{"compound": "reaction Ru(Me-amd)2(CO)2* → Ru(CH3NC(CH3)NCH2)(Me-amd)(CO)2* + H* on Ru(0001) precovered with 1.9 Me-amd per nm²", "system": "1.59 nm² cell, Me-amd: N,N'-dimethylacetamidinate", "method": "harmonic transition-state theory on r2SCAN+rVV10//rev-vdW-DF2", "remark": "the same calculation in rev-vdW-DF2 missed its lab check on clean surfaces' barriers; may be too fast, as any rise to the separated fragments isn't counted", "log10 k_fwd (s⁻¹) at 200 °C": 9.3, "log10 k_fwd (s⁻¹) at 300 °C": 10.0, "log10 k_fwd (s⁻¹) at 400 °C": 10.4, "log10(sr) at 300 °C, with sr the reactive sticking coefficient without blocking by the layer": 0.0}
{"compound": "HCOOH(ads) → COOH(ads) + H(ads) on acetylacetonate-covered Mo(110) (2.3 ligands/nm²)", "system": "1.75 nm² cell, acac: acetylacetonate", "method": "harmonic transition-state theory on rev-vdW-DF2", "remark": "this method missed its lab check on clean surfaces' barriers; the layer has a lower arrangement that the search missed; the saddle is mainly another motion than the bond's breaking", "log10 k_fwd (s⁻¹) at 200 °C": 11.6, "log10 k_fwd (s⁻¹) at 300 °C": 11.9, "log10 k_fwd (s⁻¹) at 400 °C": 12.0, "300 °C reverse rate constant per site at unit coverages, log10(k/s⁻¹)": 5.9}
{"compound": "fragmentation of surface-bound Rh(acac)(CO)2 into Rh(CO)2 and acac adsorbates on rhodium (100)", "system": "acac: acetylacetonate", "method": "harmonic transition-state theory on RPBE//rev-vdW-DF2", "log10 k_fwd (s⁻¹) at 200 °C": 5.7, "log10 k_fwd (s⁻¹) at 300 °C": 7.2, "log10 k_fwd (s⁻¹) at 400 °C": 8.2, "300 °C reverse rate constant per site at unit coverages, log10(k/s⁻¹)": 5.3, "log10 of the reactive sticking probability at 300 °C": -1.1}
{"compound": "reaction Co(CH2CHCH2)(CO)3* + H* -> Co(CO)3* + CH3CHCH2* on silicon-terminated CoSi2(111) precovered with 8.1 H/nm²", "system": "1.49 nm² of surface per periodic cell", "method": "harmonic transition-state theory on RPBE//rev-vdW-DF2", "remark": "the layer has a lower arrangement that the search missed; the barrier may be far too high, as the path may not begin at the reactant's lowest pose; only an estimate, as no saddle converged; may be too fast, as any rise to the separated fragments isn't counted", "base-10 logarithm of the per-site forward rate constant in s⁻¹ at 200 °C and unit coverages": -6.1, "base-10 logarithm of the per-site forward rate constant in s⁻¹ at 300 °C and unit coverages": -2.7, "base-10 logarithm of the per-site forward rate constant in s⁻¹ at 400 °C and unit coverages": -0.2}
{"compound": "the reaction Cu(acac)2* → Cu(CH3C(O)CHC(CH2)O)(acac)* + H* on Al-terminated θ-CuAl2(001) precovered with 5.5 C2H5 per nm²", "system": "1.83 nm² cell, acac: acetylacetonate", "method": "harmonic transition-state theory on r2SCAN+rVV10//rev-vdW-DF2", "remark": "the same calculation in rev-vdW-DF2 missed its lab check on clean surfaces' barriers; the surface itself rearranges; the layer rearranges into a higher form than its reference, and a lower one may exist; an adsorbed state may be short-lived; it may split as it lands; may be too fast, as any rise to the separated fragments isn't counted", "log10 k_fwd (s⁻¹) at 300 °C": 1.1, "log10 k_fwd (s⁻¹) at 400 °C": 2.9}
{"compound": "reaction AlH(EtCp)* → AlH* + (EtCp)* on Al/Co-terminated CoAl(110)", "method": "harmonic transition-state theory on rev-vdW-DF2", "remark": "this method missed its lab check on barriers; an adsorbate's ring lies on the surface, and has nearly left its metal; no saddle, and the path may rise further", "log10 k_fwd (s⁻¹) at 200 °C": 5.3, "log10 k_fwd (s⁻¹) at 300 °C": 6.8, "log10 k_fwd (s⁻¹) at 400 °C": 7.8}
{"compound": "reaction Ir(CH2CHCHCH2)(Cp)* → Ir(Cp)* + CH2CHCHCH2* on Ir(100)", "method": "harmonic transition-state theory on RPBE//rev-vdW-DF2", "remark": "the path may rise further; only an estimate, as no saddle converged; the reactant is unbound in this method, so this means little", "log10 k_fwd (s⁻¹) at 200 °C": -4.6, "log10 k_fwd (s⁻¹) at 300 °C": -1.5, "log10 k_fwd (s⁻¹) at 400 °C": 0.7}
{"compound": "reaction Al(CH3CH(CH2)CH3)(EtCp)* → Al(EtCp)* + CH3CH(CH2)CH3* on Al-terminated RuAl(100)", "method": "harmonic transition-state theory on r2SCAN+rVV10//rev-vdW-DF2", "remark": "the same calculation in rev-vdW-DF2 missed its lab check on barriers", "log10 k_fwd (s⁻¹) at 200 °C": 3.5, "log10 k_fwd (s⁻¹) at 300 °C": 5.5, "log10 k_fwd (s⁻¹) at 400 °C": 6.8, "300 °C reverse rate constant per site at unit coverages, log10(k/s⁻¹)": 8.3}